{"compound": "Ta2NbWS8", "space_group": "P-6m2, hexagonal", "system": "neutral sulfur vacancy (site 3 of 4), 36-atom supercell, referenced to the pure elements", "method": "mBEEF", "remark": "doubtful: it includes the strain energy of another functional's geometry", "formation energy [eV]": 2.18}
{"compound": "Nb8As3P5", "space_group": "Cmm2, orthorhombic", "system": "neutral phosphorus vacancy (site 1 of 3), 32-atom supercell, referenced to the pure elements", "method": "HSE06 hybrid DFT", "remark": "doubtful: it includes the strain energy of another functional's geometry", "formation energy [eV]": 4.72}
{"compound": "SrMg6Au4", "space_group": "P-6m2, hexagonal", "system": "neutral magnesium-on-gold antisite defect (9-fold site), 33-atom supercell, referenced to the pure elements", "method": "r2SCAN+SOC", "remark": "doubtful: it includes the strain energy of another functional's geometry", "formation energy [eV]": 2.70}
{"compound": "MnPt3Sb8", "space_group": "R-3", "system": "neutral Sb vacancy (next to 3 Pt and 1 Sb), 24-atom cell, from the pure elements", "method": "DFT (PBEsol)", "remark": "not the ground state", "formation energy [eV]": 2.84}
{"compound": "CeAgAs2", "space_group": "P4/nmm, tetragonal", "system": "neutral cerium vacancy, 32-atom supercell, referenced to the pure elements", "method": "r2SCAN meta-GGA", "remark": "doubtful: it includes the strain energy of another functional's geometry", "formation energy [eV]": 4.62}
{"compound": "Ti2RuB2", "space_group": "P4/mbm, tetragonal", "system": "neutral ruthenium-on-titanium antisite defect, 30-atom supercell, referenced to the pure elements", "method": "r2SCAN+SOC", "formation energy [eV]": 2.41}
{"compound": "Sb6S2Se3Te4", "space_group": "P1", "system": "neutral Se vacancy (site 2 of 3), 30-atom cell, from the pure elements", "method": "rev-vdW-DF2", "formation energy [eV]": 1.38}
{"compound": "Sn3Ge3Si8", "space_group": "R3m, rhombohedral", "system": "neutral germanium vacancy (site 1 of 3), 42-atom supercell, referenced to the pure elements", "method": "DFT (PBEsol)", "formation energy [eV]": 3.19}
{"compound": "ZnAl2Se3Te", "space_group": "P1, triclinic", "system": "neutral zinc-on-selenium antisite defect (site 3 of 3), 35-atom supercell, referenced to the pure elements", "method": "r2SCAN meta-GGA", "formation energy [eV]": 3.84}
{"compound": "Rb5H3Cl2", "space_group": "C2/m", "system": "neutral Cl vacancy, 30-atom cell, from the pure elements", "method": "SCAN+rVV10", "remark": "doubtful: it includes the strain energy of another functional's geometry", "formation energy [eV]": 4.89}
{"compound": "La2NbO5", "space_group": "I4/m, tetragonal", "system": "neutral lanthanum-on-niobium antisite defect, 32-atom supercell, referenced to the pure elements", "method": "DFT (PBEsol)", "formation energy [eV]": 0.44}
{"compound": "SnGe3Se8", "space_group": "C2, monoclinic", "system": "neutral germanium vacancy (site 1 of 2), 36-atom supercell, referenced to the pure elements", "method": "DFT (PBEsol)", "formation energy [eV]": 2.37}
{"compound": "Cd5STe4", "space_group": "Cm", "system": "neutral Te-on-Cd antisite (site 3 of 5), 30-atom cell, from the pure elements", "method": "r2SCAN meta-GGA", "formation energy [eV]": 2.51}
{"compound": "CeNiB4", "space_group": "I4/mmm", "system": "neutral B vacancy (4-fold site), 24-atom cell, from the pure elements", "method": "DFT (PBEsol)", "formation energy [eV]": 2.90}
{"compound": "NiAl7", "space_group": "Fm-3m, cubic", "system": "neutral aluminum vacancy (next to 10 Al and 2 Ni), aluminum-rich, 64 atoms/cell", "method": "BEEF-vdW", "formation energy [eV]": 0.85}
{"compound": "Ti3IrCo2", "space_group": "P4/mmm, tetragonal", "system": "neutral titanium vacancy (13-fold site), 24-atom supercell, referenced to the pure elements", "method": "DFT (PBEsol)", "remark": "doubtful: a label or description may not fit the structure that was computed", "formation energy [eV]": 2.45}
{"compound": "La6Ge2AsTe3", "space_group": "P-1", "system": "neutral La vacancy (next to 1 As, 2 Ge and 3 Te), 36-atom cell, from the pure elements", "method": "r2SCAN+D3(BJ)-ATM", "remark": "doubtful: it includes the strain energy of another functional's geometry", "formation energy [eV]": 4.73}
{"compound": "Ag3CuIn8", "space_group": "P422, tetragonal", "system": "neutral indium vacancy, 24-atom supercell, referenced to the pure elements", "method": "r2SCAN+SOC", "remark": "doubtful: it includes the strain energy of another functional's geometry", "formation energy [eV]": 0.66}
{"compound": "NbPd14Al", "space_group": "P4/mmm, tetragonal", "system": "neutral palladium vacancy (site 4 of 5), 32-atom supercell, referenced to the pure elements", "method": "r2SCAN+SOC", "remark": "doubtful: it includes the strain energy of another functional's geometry", "formation energy [eV]": 1.22}
{"compound": "NbPtPd4", "space_group": "Cmmm, orthorhombic", "system": "neutral platinum vacancy, 36-atom supercell, referenced to the pure elements", "method": "r2SCAN meta-GGA", "formation energy [eV]": 1.80}
{"compound": "Hf3Ta2NbC6", "space_group": "P-1, triclinic", "system": "neutral carbon vacancy (next to 3 Hf, 2 Nb and 1 Ta), 24-atom supercell, referenced to the pure elements", "method": "r2SCAN+rVV10", "formation energy [eV]": 1.45}
{"compound": "Ca2RhPt3", "space_group": "R-3m, rhombohedral", "system": "neutral carbon at an interstitial site, 24-atom supercell, referenced to the pure elements", "method": "PET-MAD-S 1.6 (machine-learned potential)", "formation energy [eV]": 1.79}
{"compound": "K3NiO2", "space_group": "P42/mnm, tetragonal", "system": "neutral oxygen interstitial, 24-atom supercell, referenced to the pure elements", "method": "DFT (PBEsol)", "formation energy [eV]": -2.08}
{"compound": "Pb7SeTe6", "space_group": "I4/mmm, tetragonal", "system": "neutral tellurium-on-lead antisite defect (site 2 of 4), 28-atom supercell, referenced to the pure elements", "method": "AM05", "remark": "doubtful: it includes the strain energy of another functional's geometry", "formation energy [eV]": 1.32}
{"compound": "NbCo4Au", "space_group": "F-43m, cubic", "system": "neutral gold-on-niobium antisite defect, 24-atom supercell, referenced to the pure elements", "method": "r2SCAN meta-GGA", "formation energy [eV]": 1.06}
{"compound": "Fe4CoGe2", "space_group": "R-3m", "system": "neutral Co-on-Fe antisite (next to 3 Co, 7 Fe and 4 Ge), 28-atom cell, from the pure elements", "method": "r2SCAN meta-GGA", "formation energy [eV]": -0.27}
{"compound": "AlPSSe3", "space_group": "P1, triclinic", "system": "neutral selenium-on-sulfur antisite defect, 36-atom supercell, referenced to the pure elements", "method": "DFT (PBEsol)", "formation energy [eV]": 0.34}
{"compound": "KNa2Au3As2", "space_group": "R-3m", "system": "neutral K vacancy, 32-atom cell, from the pure elements", "method": "r2SCAN meta-GGA", "formation energy [eV]": 2.00}
{"compound": "BaAg2Al2", "space_group": "P4/nmm, tetragonal", "system": "neutral aluminum-on-silver antisite defect (5-fold site), 30-atom supercell, referenced to the pure elements", "method": "HSE06 hybrid DFT", "remark": "doubtful: it includes the strain energy of another functional's geometry", "formation energy [eV]": -0.50}
{"compound": "YZr3N4", "space_group": "Pm-3m, cubic", "system": "neutral yttrium vacancy, 32-atom supercell, referenced to the pure elements", "method": "MACE-MPA-0 (machine-learned potential)", "formation energy [eV]": 3.71}
{"compound": "WMoSTe3", "space_group": "Pm", "system": "neutral S vacancy (next to 2 Mo and 1 W), 24-atom cell, from the pure elements", "method": "r2SCAN+SOC", "remark": "doubtful: it includes the strain energy of another functional's geometry", "formation energy [eV]": 3.69}
{"compound": "hafnium germanate", "space_group": "P21212, orthorhombic", "system": "neutral oxygen interstitial, 24-atom supercell, referenced to the pure elements", "method": "DFT-LDA", "remark": "doubtful: it includes the strain energy of another functional's geometry", "formation energy [eV]": 1.41}